r2SCAN+rVV10 run on pristine rutile SnO₂(110) after adsorption of 0.8 HCl/nm², surface unit cell of 1.29 nm² (remark: sensitive to the slab's thickness) finished: mean Bader charge of added Cl bonded to 1 Sn = -0.61 e, mean bonded Cl-Sn interatomic distance, added Cl attached to 1 Sn = 2.393 Å
rev-vdW-DF2 run on the reaction O2* → 2 O* on Ru/Si-terminated CsCl-type RuSi(110) (remark: not checked against measurements) finished: reaction energy for separately adsorbed reactants and products = -3.71 eV